formula  space group  system  method  remark  result
Cu2Pd3  R-3m, No. 166  -  SevenNet-l3i5 (machine-learned potential)  -  atomic volume 14.2 Å³/atom
Zn2Hg2MgTe5  C2, No. 5  -  DFT-HSE06  -  theoretical band-gap energy 1.12 eV
Tl4F3Br  Pmmm, No. 47  -  SevenNet-l3i5 (machine-learned potential)  without LO-TO splitting  highest Γ-point phonon frequency 195 cm-1
FeCo2Al3  I4/mmm  -  PET-OMat-S (machine-learned potential)  -  atomic volume 11.6 Å³/atom
ZnMnBa2O2SeS  P3m1, No. 156  -  MACE-MPA-0 (machine-learned potential)  -  lowest zone-center optical phonon frequency (negative if imaginary) 28.91 cm-1
Y2S2Te  I4/mmm, No. 139  -  DFT-r2SCAN  -  harmonic average of the effective mass of holes over crystal directions 0.483 m_e; median of the optical transition energies 4.304 eV
TiCl3 (titanium trichloride)  -  2D slab  DFT-PBEsol  -  DOS within ~0.2 eV of EF 0.641 states/eV per atom; spin polarization near EF 99.81 %; maximum local spin moment 0.724 μB
GaHg2AgS4  I-42m, No. 121  -  DFT-PBEsol  -  lowest zone-center optical phonon frequency (negative if imaginary) 28.22 cm-1